K2HgSnI6 (space group R3) / r2SCAN+rVV10 / E_hull 53 meV atom⁻¹ / cohesive energy (E_coh) 2.36 eV/atom / theoretical density 4.32 g cm⁻³ / formation energy E_f calculated with spin–orbit coupling (SOC) -0.874 eV/atom
Sc3Ti2NbN6 (space group C2/m) / r²SCAN / electric field gradient (EFG) V_zz at titanium nuclei -1.06 ×10²¹ V/m² / electric field gradient asymmetry η at the titanium nucleus 0.11 / unsigned quadrupole coupling constant (QCC) of Ti 6.32 MHz / highest zero-field quadrupole resonance frequency of the Ti nuclei 1.35 MHz / electric field gradient (EFG) V_zz at niobium nuclei -1.08 ×10²¹ V/m² / electric field gradient asymmetry η at the niobium nucleus 0.18
HfTi2 (space group Cmcm) / r²SCAN / ρ × λ (worst axis) 30.2 ×10⁻¹⁶ Ω m²
MnGeOS (space group P4/nmm) / HSE06 / calculated bandgap energy 0.00 eV
Ba2GeIr3O12 (space group R-3m) / r²SCAN / total magnetic moment per atom 0.00 μB per atom
HfPd9Ag2 (space group P4/mmm) / r²SCAN / ΔH_f -0.33 eV/atom
SrIrGaSn (space group R3m) / r²SCAN / lightness (L*) 78 / CIELAB a* 2 / yellowness (b*) 8 / C* value in CIELAB color space 8
HfZrO (space group P2_1/c) / r²SCAN / average volume per atom 15.6 A^3/atom